* BeSiAs2 (Pna21): G0W0@r2SCAN (with r2SCAN's spin-orbit coupling added) calculated lowest direct energy gap at the G0W0 level including spin–orbit interaction 1.95 eV, calculated ΔEg (direct minus fundamental, SOC-corrected G0W0) 0.24 eV